DFT results

[HSE06 on r²SCAN+rVV10 geometries] layered hexagonal GaN doped with 33.3 cat% Gd, held flat, lattice-matched in plane to wurtzite (0001), biaxially strained by 0%, one SQS supercell (Ga32Gd16N48) (remark: not checked against measurements; 4f levels left out): highest filled level relative to the wurtzite film's (aligned at the anions) = 0.50 eV, lowest empty level relative to the wurtzite film's (aligned at the anions) = 0.02 eV